{"compound": "Si-I", "system": "carbon-hydrogen pair (C_Si–H_i), charge 0, spin 1/2, about C3v symmetry, nucleus: Si with 4 Si at 2.35 to 2.37 Å, 3.86 Å from the atom with the most spin, mean of 6 alike", "method": "r2SCAN on HSE06 geometries", "local spin population from Voronoi analysis [electrons]": 0.007}